Within ωB97M-V//ωB97X-D3(BJ), gaseous Cr(CO)5(CNMe) (name: pentacarbonyl(methyl isocyanide)chromium) is found to have a C 2p component of the MO hosting the attached electron after dissociation of the anion of 40 %, a Cr 3d component of the MO hosting the attached electron after dissociation of the anion of 30 %, an O 2p component of the MO hosting the attached electron after dissociation of the anion of 19 %, a contribution from outside the free atoms' occupied shells to the added electron's orbital in the fragmented anion of 6 % and a root-mean-square radius of the orbital occupied by the excess electron in the dissociated anion of 2.0 Å.